{"formula": "HfPtS4", "case": "sheet", "xc": "HSE06@PBE", "VBM depth below vacuum [eV]": 6.6}
{"formula": "ordered Si₀.₅Ge₀.₅", "sg": "Cm", "case": "-1.2% uniaxial strain along [010]", "xc": "GGA-PBEsol", "cell volume per atom [Å^3/atom]": 21}
{"formula": "ordered Si₀.₇₅Ge₀.₂₅O₂", "sg": "C2", "xc": "GGA-PBEsol", "ρ_calc [g/cm³]": 2.668, "mean nearest-neighbour (NN) spacing [Å]": 1.633, "cell length a [Å]": 7.115, "length of lattice vector b [Å]": 7.110, "lattice constant c [Å]": 7.011, "∠(a, c) of the conventional cell [deg]": 90.26}
{"formula": "Sn₆S₅Se", "sg": "Amm2", "case": "-3% biaxial strain in the (001) plane", "xc": "LDA", "E(ε) − E(0) [meV atom⁻¹]": 19.32, "avg. in-plane stress (+ = tension) [GPa]": -4.440}